Computed values

With DFT (PBEsol), we obtain for trigonal GaAlP2 (P3m1, #156) (+1% (0001) biaxial strain) a G_VRH of 47.35 GPa, a modulus of elasticity (Hill average) of 118.7 GPa, an elastic tensor component C11 of 148.2 GPa, an elastic tensor component C12 of 51.17 GPa and an elastic tensor component C13 of 37.28 GPa. With DFT (PBEsol), we obtain for anatase titanium dioxide (I4_1/amd, #141) (at 2.5 GPa) a Debye temperature (elastic) of 574.9 K. Experiment gives TiO2 (tetragonal) at ambient pressure a Debye temperature of 760 K (single crystal).